{"formula": "Ba2InBi4 intermetallic", "sg": "I4/mmm, #139", "xc": "r2SCAN+rVV10", "absorption cross section per particle volume (C_abs/V) for a small sphere immersed in water, 400 to 700 nm [μm²/μm³]": 24, "absorption cross section per particle volume (C_abs/V) for a small sphere immersed in water, 700 to 1350 nm [μm²/μm³]": 3.5}
{"formula": "Ca2Pt2Cu intermetallic", "sg": "Immm, #71", "xc": "DFT-r2SCAN", "absorption cross section per particle volume (C_abs/V) for a small sphere immersed in water, 400 to 700 nm [μm²/μm³]": 18, "absorption cross section per particle volume (C_abs/V) for a small sphere immersed in water, 700 to 1350 nm [μm²/μm³]": 9.1}
{"formula": "Ca5Ge2Si", "sg": "I4/mcm, #140", "xc": "DFT-r2SCAN", "absorption cross section per particle volume (C_abs/V) for a small sphere immersed in water, 400 to 700 nm [μm²/μm³]": 13, "absorption cross section per particle volume (C_abs/V) for a small sphere immersed in water, 700 to 1350 nm [μm²/μm³]": 2.8}
{"formula": "Mg3In2Sn2 intermetallic", "sg": "C2/m, #12", "xc": "DFT-r2SCAN", "absorption cross section per particle volume (C_abs/V) for a small sphere immersed in water, 400 to 700 nm [μm²/μm³]": 9.1, "absorption cross section per particle volume (C_abs/V) for a small sphere immersed in water, 700 to 1350 nm [μm²/μm³]": 3.9}
{"formula": "NbV2Al2 intermetallic", "sg": "C2/m, #12", "xc": "DFT-r2SCAN", "absorption cross section per particle volume (C_abs/V) for a small sphere immersed in water, 400 to 700 nm [μm²/μm³]": 12, "absorption cross section per particle volume (C_abs/V) for a small sphere immersed in water, 700 to 1350 nm [μm²/μm³]": 4.5}
{"formula": "strontium ruthenium silicide (SrRuSi)", "sg": "P4/nmm, #129", "xc": "DFT-r2SCAN", "absorption cross section per particle volume (C_abs/V) for a small sphere immersed in water, 400 to 700 nm [μm²/μm³]": 21, "absorption cross section per particle volume (C_abs/V) for a small sphere immersed in water, 700 to 1350 nm [μm²/μm³]": 13}
{"formula": "yttrium nickel germanide (Y4NiGe8)", "sg": "Pmm2, #25", "xc": "DFT-r2SCAN", "absorption cross section per particle volume (C_abs/V) for a small sphere immersed in water, 400 to 700 nm [μm²/μm³]": 16, "absorption cross section per particle volume (C_abs/V) for a small sphere immersed in water, 700 to 1350 nm [μm²/μm³]": 6.4}
{"formula": "Zn6InGa12 intermetallic", "sg": "R-3m, #166", "xc": "DFT-r2SCAN", "absorption cross section per particle volume (C_abs/V) for a small sphere immersed in water, 400 to 700 nm [μm²/μm³]": 4.3, "absorption cross section per particle volume (C_abs/V) for a small sphere immersed in water, 700 to 1350 nm [μm²/μm³]": 0.99}
{"formula": "ScMg5In2 intermetallic", "sg": "Amm2, #38", "xc": "DFT-r2SCAN", "absorption cross section per particle volume (C_abs/V) for a small sphere immersed in water, 400 to 700 nm [μm²/μm³]": 13, "absorption cross section per particle volume (C_abs/V) for a small sphere immersed in water, 700 to 1350 nm [μm²/μm³]": 3.5}
{"formula": "rhodium vanadium selenide (RhVSe4)", "sg": "Cm, #8", "xc": "r2SCAN+rVV10", "absorption cross section per particle volume (C_abs/V) for a small sphere immersed in water, 400 to 700 nm [μm²/μm³]": 9.9, "absorption cross section per particle volume (C_abs/V) for a small sphere immersed in water, 700 to 1350 nm [μm²/μm³]": 3.3}
{"formula": "Zr5Fe4Zn intermetallic", "sg": "P4/mmm, #123", "xc": "DFT-r2SCAN", "absorption cross section per particle volume (C_abs/V) for a small sphere immersed in water, 400 to 700 nm [μm²/μm³]": 12, "absorption cross section per particle volume (C_abs/V) for a small sphere immersed in water, 700 to 1350 nm [μm²/μm³]": 4.6}
{"formula": "CaAg2Zn3 intermetallic", "sg": "P6/mmm, #191", "xc": "DFT-r2SCAN", "absorption cross section per particle volume (C_abs/V) for a small sphere immersed in water, 400 to 700 nm [μm²/μm³]": 30, "absorption cross section per particle volume (C_abs/V) for a small sphere immersed in water, 700 to 1350 nm [μm²/μm³]": 2.3}
{"formula": "TaNbSn intermetallic", "sg": "I4mm, #107", "xc": "DFT-r2SCAN", "absorption cross section per particle volume (C_abs/V) for a small sphere immersed in water, 400 to 700 nm [μm²/μm³]": 11, "absorption cross section per particle volume (C_abs/V) for a small sphere immersed in water, 700 to 1350 nm [μm²/μm³]": 4.1}
{"formula": "Mg2Ni3In2 intermetallic", "sg": "R3m, #160", "xc": "DFT-r2SCAN", "absorption cross section per particle volume (C_abs/V) for a small sphere immersed in water, 400 to 700 nm [μm²/μm³]": 22, "absorption cross section per particle volume (C_abs/V) for a small sphere immersed in water, 700 to 1350 nm [μm²/μm³]": 4.9}
{"formula": "ZrMnRuRh intermetallic", "sg": "F-43m, #216", "xc": "DFT-r2SCAN", "absorption cross section per particle volume (C_abs/V) for a small sphere immersed in water, 400 to 700 nm [μm²/μm³]": 11, "absorption cross section per particle volume (C_abs/V) for a small sphere immersed in water, 700 to 1350 nm [μm²/μm³]": 4.1}
{"formula": "silver nickel telluride (AgNi2Te3)", "sg": "P-3m1, #164", "xc": "DFT-r2SCAN", "absorption cross section per particle volume (C_abs/V) for a small sphere immersed in water, 400 to 700 nm [μm²/μm³]": 19, "absorption cross section per particle volume (C_abs/V) for a small sphere immersed in water, 700 to 1350 nm [μm²/μm³]": 3.8}
{"formula": "barium palladium copper antimonide (Ba2Pd4CuSb3)", "sg": "P-4m2, #115", "xc": "DFT-r2SCAN", "absorption cross section per particle volume (C_abs/V) for a small sphere immersed in water, 400 to 700 nm [μm²/μm³]": 25, "absorption cross section per particle volume (C_abs/V) for a small sphere immersed in water, 700 to 1350 nm [μm²/μm³]": 9.6}
{"formula": "PdAuBi4 intermetallic", "sg": "I4/mcm, #140", "xc": "r2SCAN+rVV10", "absorption cross section per particle volume (C_abs/V) for a small sphere immersed in water, 400 to 700 nm [μm²/μm³]": 11, "absorption cross section per particle volume (C_abs/V) for a small sphere immersed in water, 700 to 1350 nm [μm²/μm³]": 3.6}
{"formula": "thallium magnesium bromide (Tl5Mg3Br12)", "sg": "P-62m, #189", "xc": "r2SCAN+rVV10", "absorption cross section per particle volume (C_abs/V) for a small sphere immersed in water, 400 to 700 nm [μm²/μm³]": 1.1, "absorption cross section per particle volume (C_abs/V) for a small sphere immersed in water, 700 to 1350 nm [μm²/μm³]": 4.1}
{"formula": "strontium rhodium boride (SrRh2B2)", "sg": "I4/mmm, #139", "xc": "DFT-r2SCAN", "absorption cross section per particle volume (C_abs/V) for a small sphere immersed in water, 400 to 700 nm [μm²/μm³]": 17, "absorption cross section per particle volume (C_abs/V) for a small sphere immersed in water, 700 to 1350 nm [μm²/μm³]": 9.7}
{"formula": "strontium silver indium selenide (SrAg2InSe4)", "sg": "I-42m, #121", "xc": "r2SCAN+rVV10", "absorption cross section per particle volume (C_abs/V) for a small sphere immersed in water, 400 to 700 nm [μm²/μm³]": 6.8, "absorption cross section per particle volume (C_abs/V) for a small sphere immersed in water, 700 to 1350 nm [μm²/μm³]": 5.5}
{"formula": "Hf2MoRu", "sg": "P4/mmm", "xc": "DFT-r2SCAN", "absorption cross section per particle volume (C_abs/V) for a small sphere immersed in water, 400 to 700 nm [μm²/μm³]": 13, "absorption cross section per particle volume (C_abs/V) for a small sphere immersed in water, 700 to 1350 nm [μm²/μm³]": 6.6}
{"formula": "Y2Rh5GeB2", "sg": "P4/mbm", "xc": "DFT-r2SCAN", "absorption cross section per particle volume (C_abs/V) for a small sphere immersed in water, 400 to 700 nm [μm²/μm³]": 13, "absorption cross section per particle volume (C_abs/V) for a small sphere immersed in water, 700 to 1350 nm [μm²/μm³]": 5.9}
{"formula": "hafnium nickel zinc nitride (Hf2NiZnN)", "sg": "P4/nmm, #129", "xc": "DFT-r2SCAN", "absorption cross section per particle volume (C_abs/V) for a small sphere immersed in water, 400 to 700 nm [μm²/μm³]": 21, "absorption cross section per particle volume (C_abs/V) for a small sphere immersed in water, 700 to 1350 nm [μm²/μm³]": 5.0}
{"formula": "vanadium palladium arsenide (V6PdAs)", "sg": "Pm-3, #200", "xc": "DFT-r2SCAN", "absorption cross section per particle volume (C_abs/V) for a small sphere immersed in water, 400 to 700 nm [μm²/μm³]": 11, "absorption cross section per particle volume (C_abs/V) for a small sphere immersed in water, 700 to 1350 nm [μm²/μm³]": 2.4}
{"formula": "AsSe", "sg": "P-3m1, #164", "xc": "r2SCAN+rVV10", "absorption cross section per particle volume (C_abs/V) for a small sphere immersed in water, 400 to 700 nm [μm²/μm³]": 6.0, "absorption cross section per particle volume (C_abs/V) for a small sphere immersed in water, 700 to 1350 nm [μm²/μm³]": 1.6}
{"formula": "BaSr3Cu4 intermetallic", "sg": "P3m1, #156", "xc": "r2SCAN+rVV10", "absorption cross section per particle volume (C_abs/V) for a small sphere immersed in water, 400 to 700 nm [μm²/μm³]": 41, "absorption cross section per particle volume (C_abs/V) for a small sphere immersed in water, 700 to 1350 nm [μm²/μm³]": 7.2}
{"formula": "ZrRhPdGa intermetallic", "sg": "F-43m, #216", "xc": "DFT-r2SCAN", "absorption cross section per particle volume (C_abs/V) for a small sphere immersed in water, 400 to 700 nm [μm²/μm³]": 11, "absorption cross section per particle volume (C_abs/V) for a small sphere immersed in water, 700 to 1350 nm [μm²/μm³]": 8.8}
{"formula": "La3Ni2Ag4 intermetallic", "sg": "C2/m, #12", "xc": "DFT-r2SCAN", "absorption cross section per particle volume (C_abs/V) for a small sphere immersed in water, 400 to 700 nm [μm²/μm³]": 21, "absorption cross section per particle volume (C_abs/V) for a small sphere immersed in water, 700 to 1350 nm [μm²/μm³]": 5.7}
{"formula": "yttrium germanide (YGe)", "sg": "Pnma, #62", "xc": "DFT-r2SCAN", "absorption cross section per particle volume (C_abs/V) for a small sphere immersed in water, 400 to 700 nm [μm²/μm³]": 11, "absorption cross section per particle volume (C_abs/V) for a small sphere immersed in water, 700 to 1350 nm [μm²/μm³]": 7.4}
{"formula": "copper aluminum phosphide (Cu5AlP)", "sg": "P4/mmm, #123", "xc": "DFT-r2SCAN", "absorption cross section per particle volume (C_abs/V) for a small sphere immersed in water, 400 to 700 nm [μm²/μm³]": 22, "absorption cross section per particle volume (C_abs/V) for a small sphere immersed in water, 700 to 1350 nm [μm²/μm³]": 5.5}
{"formula": "HfAu4Zn5 intermetallic", "sg": "P4/mmm, #123", "xc": "DFT-r2SCAN", "absorption cross section per particle volume (C_abs/V) for a small sphere immersed in water, 400 to 700 nm [μm²/μm³]": 18, "absorption cross section per particle volume (C_abs/V) for a small sphere immersed in water, 700 to 1350 nm [μm²/μm³]": 2.8}